r2SCAN+rVV10 predicts that a neutral B atom on Si's site in H-saturated 3C-SiC(001) (2×1) surface (1.52 nm² cell) (remark: this method missed its lab check; a carrier lies partly on the slab's underside; includes a rearrangement of the surface; may include the trapping of the dopant's carrier) has a segregation energy from the ninth to the third atomic layer (under a dimer row), negative if favourable of -0.09 eV.